Calculations on Li1 O12 P4 Y1 (C2/c, #15) with DFT-r2SCAN yield an incompressibility of 60 GPa. With DFT-r2SCAN, we obtain for the strontium palladium silver nitride Sr2PdAgN (P4/mmm, #123) an incompressibility of 62 GPa.